Crystal	Symmetry	System	Functional	Result
Mn₂CrO₆	P1̄	element: Li	derived from the filling of voids (a learned potential's choice of filling)	specific capacity Q at full Li insertion 101 mAh/g
Cu(AsF₆)F	Imma	-	derived from the filling of voids (a learned potential's choice of filling)	specific capacity Q at full Li insertion 49 mAh/g
MoO(PO₄)	Cc	-	r2SCAN+U	specific capacity Q at full Li insertion 125 mAh/g; V_avg for Li intercalation 3.28 V